{"compound": "InGaZnO4 (amorphous, low density, 4.75 g/cm³)", "system": "24 Ga atoms, non-defective cell, melt-quench realization 7", "method": "LAK on r2SCAN geometries", "remark": "such values missed their lab check; a learned potential made the glass", "mean size of the quadrupole coupling C_Q of ⁷¹Ga (over all) [MHz]": 17.1, "mean size of the quadrupole coupling C_Q of ⁷¹Ga (over the 18 bonded to 4 O) [MHz]": 17.5, "mean size of the quadrupole coupling C_Q of ⁷¹Ga (over the 6 bonded to 5 O) [MHz]": 15.7}